Computed values

Rh$_{4}$Zn$_{3}$Al [P4/mmm] by DFT (r2SCAN) => shear modulus 95.9 GPa, Young's modulus 248 GPa, Poisson ratio 0.29, density 9.95 g/cm³, hydrostatic bulk modulus 202 GPa, universal anisotropy index 0.29
BaNi$_{2}$F$_{6}$ [P$\bar{3}$1m] by r²SCAN+U => shear modulus 23.8 GPa, Young's modulus 64.4 GPa, Poisson ratio 0.35, density 4.48 g/cm³, hydrostatic bulk modulus 71.7 GPa, universal anisotropy index 1.4
ordered Cd$_{0.5}$Zn$_{0.5}$Se$_{0.5}$S$_{0.5}$ [P3m1] by DFT (r2SCAN) => shear modulus 21.6 GPa, Young's modulus 57.9 GPa, Poisson ratio 0.34, density 4.99 g/cm³, hydrostatic bulk modulus 61.8 GPa, universal anisotropy index 0.31
MgZrZnGa [Pmmm] by DFT (r2SCAN) => shear modulus 63.3 GPa, Young's modulus 154 GPa, Poisson ratio 0.22, density 5.87 g/cm³, hydrostatic bulk modulus 91.0 GPa, universal anisotropy index 0.43